1. L21 Ni2VAl: DFT (PBEsol) atomic volume 11.8 Å3/atom
2. BaPtIn6 (P4/mmm): r2SCAN+rVV10 crystallographic density Dx 8.15 g/cm3, signed distance to the hull of all other phases (positive above) 16 meV per atom, cohesion energy 3.56 eV atom⁻¹, DOS at EF 0.29 per eV per atom
3. Th6MnTl2 (P-62m): DFT (r2SCAN) shear modulus 26 GPa, E 68 GPa
4. Mg18Hg17AlS36 (C2): r2SCANh calculated band-gap energy 0.00 eV
5. Mg3GaN (Pm-3m): DFT (r2SCAN) atomic volume 15.4 Å3/atom
6. YRhO3 (Pnma): r2SCAN+rVV10 atomic volume 11.3 Å3/atom
7. SrCaCdP2 (Cmc2_1): DFT (r2SCAN) crystallographic density Dx 4.01 g/cm3, signed distance to the hull of all other phases (positive above) -28 meV per atom, cohesion energy 3.47 eV atom⁻¹
8. SrBiO3 (P21/c), interstitial B: DFT (r2SCAN) binding energy of a single interstitial B atom 3.67 eV, V(host + one B atom) − V(host) 32.2 Å³, difference in total cell magnetic moment (with minus without one interstitial B atom) 0.99 μ_B